| Crystal | Symmetry | Case | Theory | Result |
|---|---|---|---|---|
| tetragonal tungsten disilicide | - | (110) face | r2SCAN | ΔE_ads of undissociated CO2 at the r²SCAN level -0.66 eV |
| Ti2In2N | R-3m | - | r2SCAN | mean atomic volume 16 A^3/atom |
| Bi2GeTe4 | R-3m, No. 166 | - | r2SCAN+D4 | exfoliation energy normalised by in-plane area 15.4 meV/Å^2; E_exf (no vdW term) 4.69 meV/Å^2 |
| Ta3ZrB4 | Pmm2, No. 25 | - | r2SCAN | net magnetic moment μ 0.0 Bohr magnetons per atom |
| Hg2SiO4 | Pbcn, No. 60 | - | r2SCAN+D4 | mean atomic volume 15 A^3/atom |
| ordered Hf0.5Zr0.5N | R-3m, No. 166 | - | LDA | mean atomic volume 11 A^3/atom |
| V5Cr | Cmmm | - | r2SCAN | shear modulus 35 GPa; tensile modulus 97 GPa |
| ScFeSi | Pnma | - | r2SCAN | D_calc 4.64 g/cm^3; formation energy ΔEcp relative to the most competing phases -5 meV per atom; cohesion energy 5.06 eV per atom; D(EF) 0.41 per eV per atom |